Simulation summary

harmonic transition-state theory on r2SCAN+rVV10//rev-vdW-DF2 predicts that the reaction cyclo[C(C(CH3)2)CH(O)CHC(CH2)CHCH]* + O* → cyclo[C(C(CH2)(CH3))CH(O)CHC(CH2)CHCH]* + OH* on Ru(0001) (remark: the same calculation in rev-vdW-DF2 missed its lab check on barriers) has a log10 of the forward rate constant in s⁻¹ (200 °C, per site at unit coverages) of 3.0, a log10 of the forward rate constant in s⁻¹ (300 °C, per site at unit coverages) of 4.8, a log10 of the forward rate constant in s⁻¹ (400 °C, per site at unit coverages) of 6.0 and a log10 of the backward rate constant in s⁻¹ (300 °C, per site at unit coverages) of 3.7.

harmonic transition-state theory on RPBE//rev-vdW-DF2 predicts that the elementary step CH2CHCC* + * → CHCHCC* + H* on Mo(110) has a log10 of the forward rate constant in s⁻¹ (200 °C) of 8.5, a log10 of the forward rate constant in s⁻¹ (300 °C) of 9.4, a log10 of the forward rate constant in s⁻¹ (400 °C) of 10.0 and a log10 of the backward rate constant in s⁻¹ (300 °C, per site at unit coverages) of 5.9.

harmonic transition-state theory on r2SCAN+rVV10//rev-vdW-DF2 gives the reaction RhCp(CO)2* → Rh(cyclo[CCHCHCHCH])(CO)2* + H* on Rh(211) (remark: the same calculation in rev-vdW-DF2 missed its lab check on barriers; a bond is so stretched that an adsorbate may be little more than its pieces; the barrier may be too low, as DFT didn't follow the whole path; it probably has a faster way to split; the slab's lower magnetic state isn't used) a log10 of the forward rate constant in s⁻¹ (200 °C) of 8.4, a log10 of the forward rate constant in s⁻¹ (300 °C) of 9.2 and a log10 of the forward rate constant in s⁻¹ (400 °C) of 9.8.

harmonic transition-state theory on r2SCAN+rVV10//rev-vdW-DF2 gives the elementary step CH3CHOH* + * → CH2CHOH* + H* on Cu(111) (remark: the same calculation in rev-vdW-DF2 missed its lab check on barriers) a log10 of the forward rate constant in s⁻¹ (200 °C) of 5.6, a log10 of the forward rate constant in s⁻¹ (300 °C) of 7.2, a log10 of the forward rate constant in s⁻¹ (400 °C) of 8.2 and a log10 of the backward rate constant in s⁻¹ (300 °C, per site at unit coverages) of 4.7.